{"compound": "Ga2GeTe", "space_group": "I-42d, No. 122", "system": "vacancy on the tellurium sublattice (VTe), in the growth environment that most promotes this defect", "method": "r²SCAN+rVV10 with HSE06 band edges", "formation energy with Fermi level at valence band top (charge +2) [eV]": 2.09, "formation energy with Fermi level at valence band top (charge +1) [eV]": 2.37, "formation energy with Fermi level at valence band top (charge 0) [eV]": 2.41, "formation energy with Fermi level at valence band top (charge -1) [eV]": 3.30}
{"compound": "Ba2Si", "space_group": "Pnma", "system": "Si vacancy, in the growth that favours it most", "method": "r²SCAN with HSE06 band edges", "remark": "further charges may be stable", "formation energy with Fermi level at valence band top (charge +2) [eV]": -0.28, "formation energy with Fermi level at valence band top (charge +1) [eV]": 0.01, "formation energy with Fermi level at valence band top (charge 0) [eV]": 0.31}